Calculated properties

Within mTASK, Ba₂NiP₂ (space group I4/mmm, #139) is found to have a net spin moment of 0.40 Bohr magnetons per atom.
Within r²SCAN+D3(BJ), C₂N₄O₄S₃ (space group C2/c, #15) (at 4.5 GPa) is found to have a theoretical energy band gap of 1.61 eV.
Within HSE06, Mg2MnN3 (space group P-1) (remark: doubtful: the step to a band edge, which was taken from another method's bands, may not hold here) is found to have a theoretical lowest direct bandgap of 2.060 eV.
Within AM05, Nb (space group Im-3m, #229) (-1.6% biaxial strain in the (110) plane) is found to have an electronic density of states near the Fermi level (within about 0.2 eV) of 1.550 states/eV per atom and a mean Fermi speed of 5.472 10⁵ m/s.
CaTeF₆ (space group Immm, #71) (on the lattice of SrTeF6) was studied in HSE06+BSE, where its E_b (lowest direct exciton) equals 2.145 eV, its spectral position of the lowest-energy bright exciton equals 3.519 eV and its BSE refractive index at 589 nm equals 1.689.
C₁₀H₁₄N₄O₃ (space group P-1, #2) was studied in PBEsol+D3(BJ), where its CBM effective mass equals 1.68 m0.
Within LDA, YCrRh₆ (space group P4/mmm, #123) is found to have a mean atomic volume of 14.1 Å³ per atom.
Within r2SCAN, Ta₆Mo (space group I4/mmm, #139) is found to have a unit-cell parameter a of 3.267 Å, a lattice parameter c of 23.23 Å, a density of 15.83 g cm⁻³, a mean nearest-neighbour distance of 2.827 Å, a minimum first-shell distance around Ta of 2.791 Å and a longest center-to-vertex distance in the Ta coordination polyhedron of 3.403 Å.
Co₅Al₄Ge (space group P4/mmm, #123) (spins alternating (110) planes) was studied in PBEsol, where its density equals 6.958 g cm⁻³ and its mean nearest-neighbour distance equals 2.436 Å.
Pd₆Te₅S (space group R32, #155) was studied in PBEsol+DMFT, where its largest local d moment surviving at long times in the paramagnet equals 0.036 Bohr magnetons, its maximum short-time (τ = 0) d-shell moment equals 0.768 Bohr magnetons and its mass enhancement m*/m equals 1.037.
Pd₄AuCuSn₄ (space group Pm, #6) was studied in r2SCAN, where its unit-cell parameter a equals 5.538 Å, its b equals 4.459 Å, its lattice parameter c equals 7.670 Å, its density equals 10.18 g cm⁻³, its mean nearest-neighbour distance equals 2.653 Å and its angle between the a and c axes of the conventional cell equals 91.12 degrees.
Ta₂Co (space group I4/mcm, #140) (-1% biaxial strain in the (110) plane) was studied in TM (remark: doubtful: the average over energy may be far from the value at the Fermi level itself, and can even change the other way), where its electronic density of states near the Fermi level (within about 0.2 eV) equals 0.851 states/eV per atom.